Calculated properties

- Hf3SSe3Te2, two-dimensional crystal: optB88-vdW calculated E_g 0.2 eV
- GeSi6C7 in R3m: GFN1-xTB (tight binding) hole conductivity effective mass (directional harmonic mean) 1.055 mₑ